HSE06 hybrid DFT predicts that interstitial C near the interface of Al2O3 on 4H-SiC(0001) (3.1 Å into the amorphous Al2O3 from interface 1, the Si face, (0001), of 4H-SiC against Al2O3, bonded to 1 Al + 2 O at charge +2, bonded to 4 Al at charge -4) (remark: one site in one model; includes a wider rearrangement of the stack; its depth differs with its charge; this method missed its lab check) has an effective correlation energy U_eff at charge state -1 of 0.17 eV. HISS gives an Al vacancy near the interface of SiO2 on the polar faces of Al0.25Ga0.75N (0.6 Å into the Al0.25Ga0.75N from interface 1, the metal face, (0001), of Al0.25Ga0.75N against SiO2, at a site bonded to 3 N + 1 O) (remark: one site in one model; includes a wider rearrangement of the stack; a broken-symmetry spin state; the same calculation in HSE06 missed its lab check) an effective correlation energy U_eff at charge state +1 of -0.13 eV and an effective correlation energy U_eff at charge state 0 of -0.17 eV. DD-PBE0 predicts that an interstitial O2 molecule in amorphous In-Zn oxide (In:Zn = 1:1) (mean over sites beside voids) (remark: a learned potential made the glass; not checked against measurements, and a related check on crystals missed) has an effective correlation energy U_eff of 0.23 eV. HISS gives an O vacancy near the interface of Hf0.5Zr0.5O2/SiO2 on Si(001) (2.7 Å into the amorphous Hf0.5Zr0.5O2 from interface 2, the first interface of SiO2 with Hf0.5Zr0.5O2, at a site bonded to 1 Hf + 2 Zr) (remark: one site in one model; includes a wider rearrangement of the stack; not converged with the cell's size; a lower structure may be missing; the same calculation in HSE06 missed its lab check) an effective correlation energy U_eff at charge state +1 of -0.04 eV. r2SCAN meta-GGA gives an O vacancy near the interface of Al2O3 on As-terminated In0.5Ga0.5As(001) (1.8 Å into the amorphous Al2O3 from interface 1, the upper As-terminated (001) face of In0.5Ga0.5As against Al2O3, at a site bonded to 4 Al) (remark: one site in one model; the carrier is trapped on other atoms nearby; the same calculation in HSE06 missed its lab check) an effective correlation energy U_eff at charge state 0 of 1.40 eV. HISS predicts that a Si vacancy near the interface of SiO2 on the polar faces of 4H-SiC (model 3) (5.8 Å into the 4H-SiC from interface 1, the Si face, (0001), of 4H-SiC against SiO2, at a site bonded to 4 C) (remark: one site in one model; the same calculation in HSE06 missed its lab check) has an effective correlation energy U_eff at charge state -2 of 0.40 eV and an effective correlation energy U_eff at charge state -3 of 0.69 eV. HISS gives O_i near the a-Al2O3/a-In3GaZn2O8 interface (2.2 Å into amorphous Al2O3 from interface 1, bonded to 1 Al + 1 In + 1 O at charge +2 and to 2 Al + 1 In at charge -2) (remark: one site in one model; not converged with the cell's size; the same calculation in HSE06 missed its lab check) an effective correlation energy U_eff at charge state 0 of 0.73 eV. TASK gives nitrogen vacancy near the SiO2/GaN(1-100) interface (1.7 Å into the GaN from interface 1, site bonded to 4 Ga) (remark: one site in one model; the defect moves or rebonds away from this site; includes a wider rearrangement of the stack; its rebonding leaves an atom further out short of a bond; the same calculation in HSE06 missed its lab check) an effective correlation energy U_eff at charge state +2 of 0.38 eV. HSE06 hybrid DFT predicts that a vacant Si site near the boundary between Si4O5N2 and a Si(001) substrate (1.0 Å into Si from interface 1, site bonded to 1 O and 3 Si) (remark: one site in one model; a nearby site is lower; a lower state of another sort isn't counted; this method missed its lab check) has an effective correlation energy U_eff at charge state 0 of 0.96 eV. HSE06 hybrid DFT predicts that Zn on Hf's site near the interface of amorphous HfO2 on amorphous In3GaZn2O8 (0.9 Å into the amorphous HfO2 from interface 2, at a site bonded to 8 O) (remark: one site in one model; includes a wider rearrangement of the stack; involves a charge at which the stack's own anions bond to each other; this method missed its lab check) has an effective correlation energy U_eff at charge state 0 of 1.19 eV and an effective correlation energy U_eff at charge state -1 of -0.67 eV. r2SCAN meta-GGA gives nitrogen on the oxygen site near the interface of a-HfO2 on a-SiO2 (at a depth of 0.7 Å in amorphous HfO2 from interface 1, with 1 Hf and 1 Si nearest neighbors) (remark: one site in one model; the same calculation in HSE06 missed its lab check) an effective correlation energy U_eff at charge state 0 of 0.13 eV. TASK predicts that nitrogen vacancy near the Si3N4/GaN(1-100) interface (d = 2.5 Å from interface 2 into a-Si3N4, local coordination 3 × Si) (remark: one site in one model; not converged with the cell's size; the same calculation in HSE06 missed its lab check) has an effective correlation energy U_eff at charge state +2 of -1.05 eV. HSE06 hybrid DFT predicts that a vacant Si site near the boundary between HfO2 and a Si(001) substrate (3.0 Å into the Si from interface 2, the lower (001) face of Si against HfO2, at a site bonded to 4 Si) (remark: one site in one model; a nearby site is lower; a lower state of another sort isn't counted; not converged with the cell's size; a broken-symmetry spin state; this method missed its lab check) has an effective correlation energy U_eff at charge state +1 of 0.27 eV and an effective correlation energy U_eff at charge state 0 of 0.47 eV. r2SCAN meta-GGA gives interstitial oxygen close to the interface of o-Hf0.5Zr0.5O2(100) with amorphous Al2O3 (0.6 Å into the orthorhombic Hf0.5Zr0.5O2 from interface 1, bonded to 1 Hf + 1 O + 1 Zr at charge 0, bonded to 2 Al + 1 Hf + 1 Zr at charge -2) (remark: one site in one model; the defect moves or rebonds away from this site; its depth differs with its charge; the same calculation in HSE06 missed its lab check) an effective correlation energy U_eff at charge state -1 of -0.63 eV. HISS predicts that interstitial C near the interface of amorphous HfO2 on amorphous InGaZn4O7 (4.3 Å into the amorphous HfO2 from interface 1, bonded to 3 O at charge +4, bonded to 1 Hf + 2 O at charge +2) (remark: one site in one model; includes a wider rearrangement of the stack; not converged with the cell's size; the same calculation in HSE06 missed its lab check) has an effective correlation energy U_eff at charge state +3 of -1.77 eV. HISS predicts that interstitial O near the interface of amorphous HfO2 on amorphous InGa3Zn2O8 (2.5 Å into the amorphous HfO2 from interface 1, bonded to 2 Hf + 1 O at charge +2, bonded to 3 Hf + 1 Zn at charge -2) (remark: one site in one model; includes a wider rearrangement of the stack; the defect moves or rebonds away from this site; the same calculation in HSE06 missed its lab check) has an effective correlation energy U_eff at charge state -1 of -1.00 eV.